{"formula": "c-silicon", "case": "Pt interstitial defect, charge +1, spin 1/2, about C2h symmetry, nucleus: Pt with 6 Si at 2.38 to 2.43 Å, part of the defect, 2.38 Å from the atom with the most spin", "xc": "r²SCAN on HSE06 geometries", "remark": "probably depends on the cell's size", "net spin on the atom (in its Voronoi cell) [electrons]": 0.052}
{"formula": "one Rh atom on suspended single-layer 1T-HfSe2 with a closest-spaced pair of V_Se, one per face", "case": "at the relaxed adatom position", "xc": "r²SCAN+rVV10", "remark": "this method missed its lab check", "distance from the sheet's mid-plane [Å]": 1.47}
{"formula": "an isolated pair of neutral C and Xe atoms", "case": "lowest electronic state found, relative to the separate atoms", "xc": "scalar-relativistic Hartree-Fock", "remark": "not checked against measurements", "interaction energy (1.6 Å apart) [eV]": 6.517, "interaction energy (1.8 Å apart) [eV]": 3.254, "interaction energy (2 Å apart) [eV]": 1.775, "interaction energy (2.2 Å apart) [eV]": 1.016, "interaction energy (2.4 Å apart) [eV]": 0.588}
{"formula": "wurtzite gallium nitride", "case": "Cd on the Ga site, ground-state structure at each charge state q", "xc": "HSE06", "remark": "not checked against measurements", "change in formation energy at a hydrostatic volume change of -1.5% (charge -1, Fermi level at the valence band top) [meV]": 164, "change in formation energy at a hydrostatic volume change of +1.5% (charge -1, Fermi level at the valence band top) [meV]": -160, "change in formation energy at -2% biaxial strain in the (001) plane (charge -1, Fermi level at the valence band top) [meV]": 261, "change in formation energy at +2% biaxial strain in the (001) plane (charge -1, Fermi level at the valence band top) [meV]": -418, "change in formation energy at -1% strain under uniaxial stress along [100] in the most favourable orientation (charge -1, Fermi level at the valence band top) [meV]": 7, "change in formation energy at +1% strain under uniaxial stress along [100] in the most favourable orientation (charge -1, Fermi level at the valence band top) [meV]": -84}
{"formula": "fluorinated monoclinic ZrO2(-111), with 18.0 F per nm²", "case": "reaction Zr* + F* + CH3OH(g) → Zr(OCH3)* + HF(g) at a top Zr atom (originally bonded to already come out onto the surface, 6.4 Å from its site, and has 6 F), in a rebuilt form of the surface, 1.33 nm² cell", "xc": "ωB97M-V//r²SCAN+rVV10", "remark": "not checked against measurements; includes a rearrangement of the surface; the surface has many rebuilt forms, and lower ones may exist; the surface is metastable, as it has a lower form", "reaction energy of the ligand's uptake [eV]": 0.02}
{"formula": "CO adsorbed on amine-functionalized monoclinic HfO2(001) with bridging NH2 and bridging OH at 3.8 and 3.8 per nm², respectively", "case": "undissociated, 0.95 molecules/nm²", "xc": "r²SCAN+rVV10", "remark": "the surface is metastable, as it has a lower form", "shortest bond from adsorbate C to surface Hf [Å]": 2.50, "largest change in C-O bond length on adsorption [Å]": 0.001}
{"formula": "silicon carbide", "sg": "F-43m, cubic", "case": "30° Shockley partial, Burgers vector 1/6⟨112⟩, line along ⟨110⟩, glide plane (111), core structure: shuffle set, without the glide set's core column, dipole array with cores 14 Å apart", "xc": "r²SCAN", "remark": "the same calculation in HSE06 missed its lab check; the cell has little or no gap, so it may not be converged; bands overlap or are partly filled", "highest filled level above the bulk valence band (over both cores, with a bulk gap of 1.72 eV) [eV]": 1.00, "lowest empty level above the bulk valence band (over both cores, with a bulk gap of 1.72 eV) [eV]": 1.34}
{"formula": "the aqueous conversion of [Ce(C5H7O2)(H2O)7]²⁺ (tricapped trigonal prismatic, doublet, ligand bound by 2 carbonyl O) to [Ce(C5H7O2)(H2O)8]²⁺ (bicapped square antiprismatic, doublet, ligand bound by 2 carbonyl O)", "case": "balanced by liquid water; ligand, in any protonation state: acetylacetonate", "xc": "PBE0-D3(BJ)/SMD//B3LYP-D4 with no outer waters", "remark": "not checked against measurements", "standard Gibbs energy change at 25 °C [kJ/mol]": 32.0}
{"formula": "the reaction CH2NCH* → CHNCH* + H* on Al/Ir-terminated IrAl(110)", "xc": "RPBE//rev-vdW-DF2", "activation barrier from the adsorbed reactant [eV]": 0.54}
{"formula": "amorphous InGaZnO_x (In/Ga/Zn molar ratio 2/1/3)", "case": "Zn atom (bonded to 4 O; 2.40 Å from the defect) at interstitial H (charge -1; as a hydroxyl; nearest metals Zn at 2.4 Å, Zn at 2.5 Å, In at 2.6 Å, In at 2.6 Å and In at 2.7 Å)", "xc": "r²SCAN", "remark": "not checked against measurements; a learned potential made the glass; metals trap two of the electrons, and in HSE06 such forms are almost never as stable as charge +1; includes a lasting rearrangement of the glass; without the cell's charged background, about 0.2 eV higher per unit of positive charge; with the core hole its sign may differ", "initial-state Zn 1s binding-energy shift (relative to its element's mean in the defect-free film) [eV]": 0.43, "initial-state Zn 1s binding-energy shift (relative to the same atom without the defect) [eV]": -0.10}
{"formula": "bare amorphous InGaZnO4", "case": "Cl atom (bonded to Si; Cl-Si 2.19 Å) of intact adsorbed Si2Cl6, coverage 0.86 per nm²", "xc": "HSE06 ΔSCF on r²SCAN+rVV10 geometries", "remark": "not checked against measurements; one small patch, and a learned potential made the glass; at best metastable, as a reacted form is lower", "core-level Cl 2p3/2 binding-energy shift (relative to Cl bonded to Si in gaseous Si2Cl6) [eV]": -1.95}
{"formula": "pristine Ru(0001)", "case": "reaction HfCpCl3 → Hf(C5H5)Cl2* + Cl* (HfCpCl3 = trichloro(cyclopentadienyl)hafnium) at a full inhibitor layer of acetic acid (bound by AcOH → C2H3O2* + ½ H2; 7.6 per nm²), supercell area 1.57 nm², p_gas = 10 Pa", "xc": "transition-state theory on rev-vdW-DF2//r²SCAN+rVV10", "remark": "not checked against measurements; from a constrained structure, not a true saddle; the final products' energy is unknown; the inhibitors move aside, over an unknown barrier; with estimated vibrations", "log10 of the net rate per site in s⁻¹, ignoring competing reactions (150 °C)": -64.3, "log10 of the net rate per site in s⁻¹, ignoring competing reactions (250 °C)": -52.4, "log10 of the net rate per site in s⁻¹, ignoring competing reactions (350 °C)": -44.3}
{"formula": "amorphous oxide of In and Ga in the atomic ratio 1:1", "case": "O atom (bonded to 2 In and 2 Ga; 2.74 Å from the defect) at interstitial H (charge -1; as H on metal; nearest metals In at 1.9 Å, In at 2.3 Å, In at 2.7 Å, In at 3.2 Å and Ga at 3.4 Å)", "xc": "r²SCAN", "remark": "such values missed their lab check; a learned potential made the glass; usually not the lowest form at this charge", "quadrupole coupling C_Q of ¹⁷O [MHz]": -2.31, "field-gradient asymmetry η": 0.42}
{"formula": "surface reaction CH3NC(CH3)NCH* + O* ⟶ CH3NC(CH3)NC* + OH* on the Ir(111) slab", "xc": "harmonic transition-state theory on r²SCAN+rVV10//rev-vdW-DF2", "remark": "the same calculation in rev-vdW-DF2 missed its lab check on barriers", "log10 of the forward rate constant in s⁻¹ (200 °C, per site at unit coverages)": -3.1, "log10 of the forward rate constant in s⁻¹ (300 °C, per site at unit coverages)": -0.2, "log10 of the forward rate constant in s⁻¹ (400 °C, per site at unit coverages)": 1.8, "log10 of the backward rate constant in s⁻¹ (300 °C, per site at unit coverages)": 0.9}
{"formula": "the gas-phase addition MoO2Cl2 + Si2H6 → Mo(SiH3O)2Cl2", "xc": "ωB97X-D3(BJ)", "reaction entropy at 298 K and 1 bar [J/(mol K)]": -131.6, "zero-point contribution to the reaction enthalpy [kJ/mol]": 9.0}
{"formula": "Cl at the Cu Σ11 (332) symmetric tilt GB with [1-10] tilt axis (fcc)", "case": "1 solute atom per 1.20 nm²", "xc": "RPBE", "remark": "only its sign in r2SCAN was checked against measurements", "Rice-Wang change in the work of separation per solute atom (negative if embrittling) (solute at its most stable site on either fracture surface) [eV]": -2.95}
{"formula": "gaseous GaMe2(SiH3)", "case": "name: dimethyl(silyl)gallium", "xc": "ωB97M-V without VV10//ωB97X-D3(BJ)", "dipole moment [D]": 1.07}
{"formula": "diamond-cubic germanium", "sg": "Fd-3m, cubic", "case": "substitutional Rh, total magnetization (μB): 0 for q = +1, 1 for q = 0", "xc": "r²SCAN", "remark": "such barriers missed their lab check, and real ones can be far lower", "Marcus capture barrier (electron capture at charge +1) [eV]": 1.22, "classical capture barrier from the configuration-coordinate curves (hole capture at charge 0) [eV]": 0.12, "Marcus capture barrier (hole capture at charge 0) [eV]": 0.11}
{"formula": "the gas-phase dissociation SiHEt3 → SiHEt2 + C2H5", "xc": "r²SCAN-D4//ωB97X-D3(BJ)", "remark": "not checked against measurements", "bond dissociation energy at 0 K [eV]": 3.35}
{"formula": "Ca and Hf co-doped wurtzite AlN (8.33% and 8.33% of cation sites, respectively)", "case": "(0001) film, biaxial strain ε = -1%, one quasi-random cation arrangement in an Al40Ca4Hf4N48 cell", "xc": "r²SCAN+rVV10", "mean Born effective charge of Al (perpendicular to c) [e]": 2.57, "mean Born effective charge of Al (along c) [e]": 2.71, "mean Born effective charge of Ca (perpendicular to c) [e]": 2.18, "mean Born effective charge of Ca (along c) [e]": 2.32, "mean Born effective charge of Hf (perpendicular to c) [e]": 3.57, "mean Born effective charge of Hf (along c) [e]": 4.02}
{"formula": "ZrO2/SiO2/Si(001)", "case": "O atom (bonded to 2 Si at 1.61 to 1.63 Å with an angle of 147°; 2.6 Å into the amorphous SiO2 from the Si/SiO2 interface at the channel's lower face) in a stack", "xc": "HSE06", "remark": "one small model of the interface", "intrinsic-atomic-orbital (IAO) charge of O (ground state) [e]": -0.92}
{"formula": "reaction Al(CF3)Cl(g) + e⁻ → Al(CF3)⁺(g) + Cl⁻(g) + e⁻", "xc": "CCSD(T)//ωB97X-D3(BJ)", "remark": "not checked against measurements", "thermochemical threshold energy at 0 K [eV]": 8.61}
{"formula": "unmodified Cu2O (111) surface", "case": "ordered monolayer of the amine C6H7N (R-NH2 → RNH2*, R = phenyl)", "xc": "r²SCAN+rVV10 on rev-vdW-DF2 geometries", "remark": "not checked against measurements; a non-stoichiometric surface may be more stable; a small difference, which magnifies errors; at one density or more, not every molecule is bonded to the surface; at one density or more, includes a rearrangement of the surface", "reaction energy per added molecule (on going from 3.23 to 4.84 per nm², negative if favourable) [eV]": -0.6}
{"formula": "Ni5Ga3Sn2", "sg": "Cmcm", "case": "r2SCAN structure, axes a < c < b", "xc": "PBEsol + Boltzmann transport with a constant relaxation time", "remark": "the same calculation in r2SCAN missed its lab check on Hall coefficients for a constant mean free path; so anisotropic that a polycrystal's value can lie far from the mean", "ordinary weak-field Hall coefficient at 295 K (negative if electron-like) (field along a) [×10⁻¹⁰ m³/C]": 2.51, "ordinary weak-field Hall coefficient at 295 K (negative if electron-like) (field along b) [×10⁻¹⁰ m³/C]": 0.828, "ordinary weak-field Hall coefficient at 295 K (negative if electron-like) (field along c) [×10⁻¹⁰ m³/C]": 1.22, "ordinary weak-field Hall coefficient at 295 K (negative if electron-like) (averaged over directions) [×10⁻¹⁰ m³/C]": 1.52}
{"formula": "substrate-free brookite-type TiO2 film ((001) orientation, 6 cation layers)", "case": "2 adsorbed HF per face per 50 Å² surface unit cell, indices based on a 9.2 × 5.4 × 5.1 Å unit cell", "xc": "r²SCAN+rVV10", "remark": "not checked against measurements", "mean bond length of F bound to 1 cation (at the surface) [Å]": 1.84, "mean Bader charge of F bound to 1 cation (at the surface) [e]": -0.68, "mean bond length of O bound to 2 cations (at the surface) [Å]": 1.81, "mean Bader charge of O bound to 2 cations (at the surface) [e]": -1.06, "mean bond length of O bound to 3 cations (at the surface) [Å]": 1.98, "mean Bader charge of O bound to 3 cations (at the surface) [e]": -1.16}
{"formula": "bare wurtzite ZnO(10-10)", "case": "ordered monolayer of the thiol C12H26S (R-SH → RS* + H*, R = dodecyl, H* on a surface anion)", "xc": "BEEF-vdW on rev-vdW-DF2 geometries", "remark": "not checked against measurements; a small difference, which magnifies errors", "reaction energy per added molecule (on going from 2.98 to 3.98 per nm², negative if favourable) [eV]": -2.1, "reaction energy per added molecule (on going from 3.98 to 4.47 per nm², negative if favourable) [eV]": -1.2}
{"formula": "gaseous PH2(NMe2)", "case": "name: (dimethylamino)phosphine", "xc": "ωB97X-D3(BJ)", "Hirshfeld charge on the P atom [e]": 0.10, "least positive Hirshfeld charge on one lone H on the central P [e]": -0.03, "most positive Hirshfeld charge on one lone H on the central P [e]": -0.01, "Hirshfeld charge on the dimethylamido ligand [e]": -0.07}
{"formula": "gas-phase ion-pair formation e⁻ + C6H5F → C6H4F⁺ (SMILES Fc1[c]cccc1) + H⁻ + e⁻", "case": "parent molecule: fluorobenzene", "xc": "PBE0-D3(BJ)//ωB97X-D3(BJ)", "remark": "not checked against measurements", "thermochemical threshold energy at 0 K [eV]": 13.18}
{"formula": "monolayer of In2Se3 based on the α-In2Se3 structure", "case": "in a form that is polar, but stacked as AbBaC, on the polar form's lattice", "xc": "r²SCAN+rVV10", "remark": "not checked against measurements", "energy relative to the polar form [meV per 5-atom cell]": 7.12}
{"formula": "aluminum substituted for one silicon atom 1.4 Å beneath the silicon-terminated (011) surface of RhSi with the MnP-type structure", "case": "axes chosen so that b < a < c", "xc": "RPBE on rescaled rev-vdW-DF2 geometries", "remark": "the same calculation in rev-vdW-DF2 missed its lab check on pure metals", "substitution energy (Al taken from solid Al, Si returned to solid Si) [eV]": 0.37, "segregation energy (from the like site 4.2 Å deep, negative if this site is favored) [eV]": 0.13}
{"formula": "dissociation of adsorbed SiCl3F into adsorbed SiCl3 and F on the Ni/Si-terminated NiSi(111) surface", "xc": "RPBE//rev-vdW-DF2", "remark": "not checked against measurements", "reaction energy (each species adsorbed separately) [eV]": -1.09}
{"formula": "gas-phase reaction Si(NMe2)3(NiPr2) → SiH(NMe2)3 + iPrN=CMe2", "xc": "transition-state theory on r²SCAN-D4//PBE0-D3(BJ)", "remark": "not checked against measurements", "log10 of the high-pressure rate constant in s⁻¹ (200 °C)": -19.4, "log10 of the high-pressure rate constant in s⁻¹ (300 °C)": -13.8, "log10 of the high-pressure rate constant in s⁻¹ (400 °C)": -9.8}